Calculated properties

crystal, space group, case, method, result, experimental value
Cd2SnGeP4, I-4, -, r2SCAN, compression modulus 69 GPa, -
LiY6Al3S14, "P3, #143", -, HSE06, theoretical electronic band gap 3.44 eV, -
PdGeS, P213, "temperature: 600, bands: hse06, carriers: holes, doping: 19", "AMSET without the carriers' screening of phonons (r2SCAN's bands fitted to HSE06's, with spin-orbit coupling)", ratio of POP to total scattering rate for holes in the pristine crystal at T = 600 K 86 %; inverse hole lifetime due to polar phonons in the impurity-free crystal at 600 K 23.6 per ps; AMSET-predicted Seebeck coefficient α at nh = 10¹⁹ cm⁻³ and T = 600 K 450 μV/K, -
δ-Ga2O3, -, -, r2SCAN, theoretical density 6.27 g/cm³; energy above the convex hull of competing phases 34 meV per atom; atomization energy per atom 4.89 eV/atom, "Ga2O3 (C2/m): cohesive energy = 4.94 eV per atom (heats of formation); Ga2O3 (α, R-3c): density = 6.44 g/cm³ (X-ray density)"